Computed values

HSE06+D3 run on Tl2S [P63/mmc, hexagonal] finished: density = 8.34 g/cm³, energy above competing phases = 30 meV/atom [measured: Tl2S (R-3): density 8.39 g/cm³ (298 K)]
r2SCAN+U run on Ni3MnO4 [R-3m, rhombohedral] finished: density = 6.40 g/cm³
r2SCAN run on IrPt2B3 [P-6m2] finished: density = 14.87 g/cm³, cohesive energy = 6.24 eV/atom, states at Fermi level = 0.196 per eV per atom
r2SCAN run on NaLi2Sb [F-43m, cubic] finished: density = 3.12 g/cm³, energy above competing phases = 119 meV/atom, cohesive energy = 2.27 eV/atom
r2SCAN+rVV10 run on Pb3SnS3I2 [P3m1] finished: density = 6.61 g/cm³
r2SCAN run on Ba2LaInN [Cmcm, orthorhombic] finished: density = 5.35 g/cm³, energy above competing phases = 107 meV/atom, cohesive energy = 3.80 eV/atom, states at Fermi level = 0.96 per eV per atom
r2SCAN+rVV10 run on TlLaCd3Se5 [P3m1, trigonal] finished: density = 6.00 g/cm³, energy above competing phases = 17 meV/atom, cohesive energy = 3.48 eV/atom
r2SCAN+rVV10 run on CsSnBr3 [R-3c, rhombohedral] finished: density = 4.28 g/cm³, energy above competing phases = 3 meV/atom, cohesive energy = 3.09 eV/atom
r2SCAN run on KNa2Cu3Sb2 [R-3m, rhombohedral] finished: density = 4.50 g/cm³, energy above competing phases = 41 meV/atom, cohesive energy = 2.78 eV/atom
r2SCAN run on Ta2N3 [P-4m2, tetragonal] finished: density = 13.14 g/cm³, energy above competing phases = 43 meV/atom, cohesive energy = 7.30 eV/atom, states at Fermi level = 0.20 per eV per atom
r2SCAN run on LaRuH3 [Pm-3m, cubic] finished: density = 7.52 g/cm³, cohesive energy = 3.93 eV/atom, states at Fermi level = 0.321 per eV per atom
r2SCAN+rVV10 run on Pd2SnTe3Se3 [R3, rhombohedral] finished: density = 7.34 g/cm³, energy above competing phases = 65 meV/atom, cohesive energy = 3.42 eV/atom, states at Fermi level = 0.30 per eV per atom
r2SCAN+rVV10 run on LiSnN [P63mc] finished: density = 5.16 g/cm³, energy above competing phases = 56 meV/atom, cohesive energy = 3.58 eV/atom
r2SCAN+rVV10 run on Y2CdS4 thiospinel finished: density = 3.95 g/cm³, energy above competing phases = 6 meV/atom, cohesive energy = 5.14 eV/atom [measured: density 3.94 g/cm³ (spinel, calculated from X-ray cell)]
r2SCAN run on LiAlC [F-43m] finished: density = 2.61 g/cm³, energy above competing phases = 29 meV/atom, cohesive energy = 4.46 eV/atom
r2SCAN+rVV10 run on CsCl-type CaTl [Pm-3m, cubic] finished: density = 7.23 g/cm³, energy above competing phases = -71 meV/atom, cohesive energy = 2.82 eV/atom, states at Fermi level = 0.43 per eV per atom
r2SCAN run on perovskite-type Sc3InB finished: density = 4.22 g/cm³, energy above competing phases = 82 meV/atom, cohesive energy = 4.62 eV/atom, states at Fermi level = 0.83 per eV per atom
optB86b-vdW run on MgGa2As2Se2S2 [P-3m1, trigonal] finished: density = 4.25 g/cm³, energy above competing phases = 91 meV/atom
r2SCAN+rVV10 run on LuMoN3 [Pna21, orthorhombic] finished: density = 8.93 g/cm³, energy above competing phases = 50 meV/atom, cohesive energy = 6.11 eV/atom
r2SCAN run on Rb2TlSn3F9 [P3c1, trigonal] finished: density = 4.75 g/cm³, energy above competing phases = 33 meV/atom, cohesive energy = 3.93 eV/atom
r2SCAN+rVV10 run on Sr3OI3Br [P-1, triclinic] finished: density = 4.71 g/cm³, cohesive energy = 4.14 eV/atom
r2SCAN run on orthorhombic HCN [Imm2, orthorhombic] finished: density = 1.09 g/cm³, energy above competing phases = 491 meV/atom, cohesive energy = 4.59 eV/atom
PBEsol run on Li6HgBi [R-3m] finished: density = 5.31 g/cm³, states at Fermi level = 0.29 per eV per atom
r2SCAN+rVV10 run on SrPbBrCl3 [Pmn21, orthorhombic] finished: density = 4.90 g/cm³, energy above competing phases = 38 meV/atom, cohesive energy = 3.81 eV/atom